Calculated properties

Q: What does DFT-r2SCAN give for Si incorporated on the Hf sublattice next to a Cu interstitial in monoclinic hafnium(IV) oxide in P2$_1$/c (defect charge -1, C1 point symmetry)?
A: The interatomic distance d_Si–O from the defect Si, averaged over 3 adjacent O atoms is 1.698 angstrom and the total spin moment m$_{spin}$ is 0 μB.

Task: estimate the DFT-r2SCAN result for Si incorporated on the Y sublattice in cubic yttrium sesquioxide (defect charge -1, C1 point symmetry).
Answer: interatomic distance d_Si–O from the defect Si, averaged over 3 adjacent O atoms 1.701 angstrom and total spin moment m$_{spin}$ 0 μB